{"formula": "H scission step BH2OC(CH3)(CHC(CH3)(O))* → BHOC(CH3)(CHC(CH3)(O))* + H* on the (10-11) facet of Ru", "xc": "RPBE//rev-vdW-DF2", "remark": "not checked against measurements", "reaction energy (each species adsorbed separately) [eV]": -0.26}
{"formula": "the reaction Si(CH3)(OC(CF3)(CHC(CF3)(O)))* → hfac* + SiCH3* on Cu(111)", "case": "hfac: hexafluoroacetylacetonate", "xc": "rev-vdW-DF2", "remark": "not checked against measurements", "reaction energy (each species adsorbed separately) [eV]": 0.54}
{"formula": "reaction Ir(acac)(CO)* → Ir(acac)* + CO* on Al/Ir-terminated IrAl(110)", "case": "acac: acetylacetonate", "xc": "rev-vdW-DF2", "remark": "this method puts whole depositions too far uphill", "reaction energy (each species adsorbed separately) [eV]": 0.16}
{"formula": "CH2CO* dissociation into CH2* and CO* on Rh(111)", "xc": "r²SCAN+rVV10//rev-vdW-DF2", "remark": "not checked against measurements; the slab's lower magnetic state isn't used", "reaction energy (each species adsorbed separately) [eV]": -0.82}
{"formula": "a-Si3N4 with 4.3 NH2/nm² and 4.3 NH/nm²", "case": "reaction N-H* + MoF6 → N-MoF5* + HF, supercell area of 1.16 nm²", "xc": "HSE06-D3(BJ)//r²SCAN+rVV10", "remark": "not checked against measurements; its edge-sharing tetrahedra may be unusually reactive; one patch of a glass that a learned potential made; the slab has a lower form", "reaction energy (from the separated reactants to the adsorbed products) [eV]": -0.89, "reaction energy (from the separated reactants to the separated products) [eV]": -0.64, "desorption energy of the gaseous product [eV]": 0.25}
{"formula": "OCH3-covered SiO2(101) in the α-cristobalite phase with an areal density of 4.9 OCH3/nm²", "case": "reaction SiMe3(NMe2) → SiMe3* + NMe2* (opening one of the surface's Si-O bonds; SiMe3(NMe2) = (dimethylamino)trimethylsilane), supercell area of 1.63 nm²", "xc": "r²SCAN+rVV10", "remark": "not checked against measurements", "reaction energy (from the separated reactants to the adsorbed products, with the surface annealed) [eV]": 1.83}
{"formula": "the reaction SiH3F* → SiH2F* + H* on Si-terminated tetragonal MoSi2(112)", "xc": "optB88-vdW//rev-vdW-DF2", "remark": "not checked against measurements", "reaction energy (each species adsorbed separately) [eV]": -1.02}
{"formula": "C2H6(a) → C2H5(a) + H(a) on the Mo(110) facet", "xc": "r²SCAN+rVV10//rev-vdW-DF2", "remark": "not checked against measurements", "reaction energy (each species adsorbed separately) [eV]": -0.92}
{"formula": "2×1-reconstructed Si(100) with both atoms of each dimer terminated by one H apiece", "case": "reaction Si-H* + RuCpEt(CO)2 → Si-RuEt(CO)2* + CpH (RuCpEt(CO)2 = dicarbonyl(cyclopentadienyl)(ethyl)ruthenium), supercell area of 1.18 nm²", "xc": "HSE06-D3(BJ)//r²SCAN+rVV10", "remark": "not checked against measurements", "reaction energy (from the separated reactants to the adsorbed products) [eV]": 0.43, "reaction energy (from the separated reactants to the separated products) [eV]": 0.96, "desorption energy of the gaseous product [eV]": 0.53}
{"formula": "amorphous HfO2 surface with an OH density of 6.7 nm⁻²", "case": "reaction O-H* + HfCp2Me2 → O-Hf(C5H5)2Me* + CH4 (HfCp2Me2 = bis(cyclopentadienyl)dimethylhafnium) at a full inhibitor layer of acetic acid (bound by AcOH + OH* → C2H3O2* + H2O; 6.7 per nm²), less one molecule per cell,, supercell area of 1.19 nm²", "xc": "optB88-vdW//r²SCAN+rVV10", "remark": "not checked against measurements; a surface atom is drawn up, over an unknown barrier; one patch of a glass that a learned potential made", "reaction energy (from the separated reactants to the adsorbed products) [eV]": -1.90, "reaction energy (from the separated reactants to the separated products) [eV]": -1.59}
{"formula": "IrO(CH2CHCHCH2)(a) → Ir(CH2CHCHCH2)(a) + O(a) on the Ir(111) facet", "xc": "optB88-vdW//rev-vdW-DF2", "remark": "this method puts whole depositions too far uphill", "reaction energy (each species adsorbed separately) [eV]": -0.01}
{"formula": "bare tungsten(110)", "case": "reaction Hf(OtBu)4 → C16H35HfO4* + H* (by C-H scission; Hf(OtBu)4 = tetrakis(tert-butoxo)hafnium) at a full inhibitor layer of butanethiol (bound by BuSH → C4H9* + S* + ½ H2; 2.7 per nm²), supercell area of 1.48 nm²", "xc": "optB88-vdW//r²SCAN+rVV10", "remark": "not checked against measurements; the inhibitors move aside, over an unknown barrier", "reaction energy (from the separated reactants to the adsorbed products) [eV]": -0.51}